Simulation summary

- orthorhombic BeHg2Te3 (310) surface (Cmc21): r²SCAN surface formation energy 0.2 J/m2
- SrCu2Ga (R-3m), (10-14) surface: GGA-PBEsol surface formation energy 0.9 J/m2
- MgZnTi2O6 (R3), (0001) surface: r²SCAN surface formation energy 1.0 J/m2
- monoclinic Hf3Sc2N5 (31-2) surface (C2/m): r²SCAN surface formation energy 1.6 J/m2
- monoclinic Nb2Ba2O7 (111) surface (C2/m): r²SCAN (remark: perhaps lowered by a distortion) surface formation energy 0.5 J/m2
- V3GaO (Cmcm), (130) surface: r²SCAN surface formation energy 1.4 J/m2
- NbPt3 (Pmmn), (012) surface: r²SCAN surface formation energy 2.2 J/m2
- Ag2InBSe4 (I-4), (101) surface: r2SCAN+rVV10 surface formation energy 0.4 J/m2
- rhombohedral Zr8C4O3 (10-17) surface (R-3m): LDA surface formation energy 2.7 J/m2
- orthorhombic CdBa2As2 (130) surface (Cmc21): r2SCAN+rVV10 surface formation energy 0.7 J/m2
- orthorhombic In3AgGd2 (110) surface (Pmm2): r²SCAN surface formation energy 0.9 J/m2
- orthorhombic GaCdAgTe3 (021) surface (C2221): r2SCAN+rVV10 surface formation energy 0.5 J/m2